Calculated properties

Q: What does HSE06-D3(BJ)//r2SCAN+rVV10 give for the reaction O-H* + Ru(EtCp)2 → O-Ru(EtCp)* + EtCpH (Ru(EtCp)2 = bis(ethylcyclopentadienyl)ruthenium) at a full inhibitor layer of HCOOH (bound by HCOOH + OH* → CHO2* + H2O; 1.4 per nm²), less one molecule per cell, on SiOCH, modeled as methylated amorphous SiO$_{2}$ with 2.8 Si-CH$_{3}$ and 1.4 OH per nm² (lateral cell area: 1.45 nm²) (remark: not checked against measurements; one patch of a glass that a learned potential made; the slab may have a lower form)?
A: The transition-state energy (relative to the separated reactants) is 1.93 eV, the activation barrier (from the adsorbed state) is 2.70 eV, the shift of the transition-state energy by the inhibitor (inhibited less uninhibited surface, each at its best site) is 0.69 eV, the reaction energy (from the separated reactants to the adsorbed products) is 1.23 eV and the reaction energy (from the separated reactants to the separated products) is 2.47 eV.

Task: estimate the r2SCAN result for an In atom (bonded to 5 O; 2.63 Å from the defect) at interstitial H (charge -1; as H on metal; nearest metals Ga at 1.6 Å, In at 2.6 Å, Zn at 2.7 Å, In at 3.4 Å and Ga at 3.6 Å) in reduced-density amorphous InGaZnO$_{4}$ (ρ = 4.75 g cm⁻³) (remark: not checked against measurements; a learned potential made the glass; usually not the lowest form at this charge; without the cell's charged background, about 0.2 eV higher per unit of positive charge; with the core hole its sign may differ).
Answer: initial-state In 1s binding-energy shift (relative to its element's mean in the defect-free film) -0.13 eV and initial-state In 1s binding-energy shift (relative to the same atom without the defect) -0.07 eV